First-principles data

* MgO, Mg-site Li (Li$_\text{Mg}$), in the growth that favours it most, with chemical potentials relative to the elements of -2.42 eV for Li and -4.85 eV for Mg: r2SCAN with HSE06 band edges (remark: not checked against measurements) formation energy (charge -1, Fermi level at VBM) 2.45 eV, formation energy (E$_F$ = E$_g$/2) -0.82 eV